Calculated properties

the reaction cyclo[CH(SiI)CHCHCHCH]* → cyclo[CH(Si)CHCHCHCH]* + I* on Si/Ti-terminated Ti5Si3(0001) was studied in r2SCAN+rVV10//rev-vdW-DF2 (remark: not checked against measurements; run without spin, with rev-vdW-DF2's change with spin added; the program warned about an electronic state), where its ΔE_rxn (species adsorbed separately) equals -1.18 eV.

Within RPBE, a regular Si-O bond near the interface of Si4O5N2 on Si(001) (1.4 Å into the amorphous Si4O5N2 from interface 1, total charge 0, reaction: among the atoms of Si-O + H2, a step that breaks H-H and forms Si-H and O-H) (remark: one path at one site in one model; the products have a lower arrangement; not checked against measurements) is found to have a reaction energy ΔE_r (E_FS − E_IS) of 1.87 eV.

a 3-atom Co cluster on α-cristobalite SiO2(101) with 2.4 OSiMe3 and 2.4 OH per nm² (lowest flat-lying form) was studied in r2SCAN+rVV10 (remark: may include a change of the surface itself; an atom lies within the surface; the flat form isn't level), where its closest Co···Co contact within the cluster equals 2.17 Å, its shortest interatomic distance to H in the surface equals 1.82 Å, its Q_Bader of the cluster equals 0.31 e, its total Hirshfeld spin moment of the cluster equals 5.2 μ_B and its E_adh (vs. isolated cluster at its as-adsorbed geometry, positive if bound) equals 1.74 eV.

SiHOC(CH3)(CHC(CH3)(O))* → SiOC(CH3)(CHC(CH3)(O))* + H* on Ir(100) was studied in harmonic transition-state theory on rev-vdW-DF2 (remark: this method missed its lab check on barriers; the barrier may be far too high, as the top wasn't joined to the reactant; no saddle, as the path falls straight to the products), where its log₁₀ of the forward rate constant k_f (s⁻¹) at 200 °C equals 8.4, its log₁₀ of the forward rate constant k_f (s⁻¹) at 300 °C equals 9.4, its log₁₀ of the forward rate constant k_f (s⁻¹) at 400 °C equals 10.0 and its log10 k_b (s⁻¹ per site, unit coverages) at 300 °C equals 4.8.

Within r2SCAN+rVV10, Zn-Sn co-doped wurtzite GaN with 25% Zn and 25% Sn on the cation sites (zero external stress, random alloy modelled by one Ga24Zn12Sn12N48 SQS) (remark: not checked against measurements) is found to have an a-axis lattice parameter of 3.275 Å and a lattice parameter c of 5.318 Å.

A Zn atom (bonded to 5 O; 3.06 Å from the defect) at interstitial H (charge -1; as H on metal; nearest metals Zn at 1.6 Å, In at 2.2 Å, Zn at 2.4 Å, Zn at 3.1 Å and In at 3.3 Å) in amorphous indium zinc oxide with an atomic In:Zn ratio of 1:2 was studied in r2SCAN (remark: not checked against measurements; a learned potential made the glass; usually not the lowest form at this charge; without the cell's charged background, about 0.2 eV higher per unit of positive charge; with the core hole its sign may differ), where its initial-state contribution to the Zn 1s binding energy shift from the average over Zn atoms in the defect-free film equals -0.09 eV and its Zn 1s BE shift (initial state only, same atom, defective minus pristine) equals -0.04 eV.

A Mo-on-In substitution adjacent to a F interstitial (Mo_In–F_i) in bixbyite indium oxide (Ia-3, no. 206) (charge 0, spin 1, on the In site with 6 O at a mean 2.19 Å, about C1 symmetry, nucleus: In with 6 O at 2.13 to 2.23 Å, 3.4 Å from the atom with the most spin) was studied in HSE06 (remark: the isotropic part lacks core polarization), where its ¹¹⁵In hyperfine A-tensor eigenvalue with the smallest absolute value equals 90.7 MHz, its A(¹¹⁵In) principal value (second largest in magnitude) equals 90.7 MHz and its ¹¹⁵In HFC tensor principal value of greatest magnitude equals 95.9 MHz.

Within RPBE//r2SCAN+rVV10, a neutral Te atom on Si's site in clean Si(001)-2×1 at an in-plane strain of −1.5% (A = 2.29 nm² per surface cell) (remark: r2SCAN+rVV10 missed its lab check; includes a rearrangement of the surface; may include the trapping of the dopant's carrier) is found to have an E_seg, 9th → 1st (outermost) layer (negative if favorable) of -3.36 eV, a segregation energy from layer 9 to layer 3 (beneath a dimer row), negative if favorable of -0.78 eV and an E(layer 4, under a dimer row) − E(layer 9) of -1.12 eV.

gaseous Sn(OH)(Me-amd) (name: (N,N'-dimethylacetamidinato)(hydroxo)tin) was studied in G0W0@ωB97X-D3(BJ)//ωB97X-D3(BJ) (remark: not checked against measurements), where its vertical ionization energy from occupied level 20 (counted from the HOMO, degenerate levels as one) equals 24.0 eV, its vertical ionization energy from occupied level 21 (counted from the HOMO, degenerate levels as one) equals 26.7 eV, its vertical ionization energy from occupied level 22 (counted from the HOMO, degenerate levels as one) equals 28.8 eV and its vertical ionization energy from occupied level 23 (counted from the HOMO, degenerate levels as one) equals 29.4 eV.

Within rev-vdW-DF2, an ordered monolayer of the alkyne C14H26 (R-C≡CH → RCC* + ½ H2, R = dodecyl) on adsorbate-free Pt(111) surface (1-molecule cell, 3.75 molecules/nm²) (remark: this kind of calculation missed its lab check; such tilts were far too large) is found to have a tilt angle of the tails relative to the surface normal of 48 degrees.

TiAl (P4/mmm) (L10 structure, in biaxial tension in (110), equal strains in the plane, free along its normal) was studied in r2SCAN, where its lowest phonon frequency at 4% biaxial strain (small-supercell wavevectors, translational modes excluded, negative if imaginary) equals 1.72 THz.

Within r2SCAN, wurtzite Zn0.67Mg0.33O with Se on 4.17% of the anion sites (stress-free, one quasi-random Zn32Mg16O46Se2 cell) (remark: not checked against measurements) is found to have an open-circuit LA velocity along c, v_L^D of 6.64 km/s.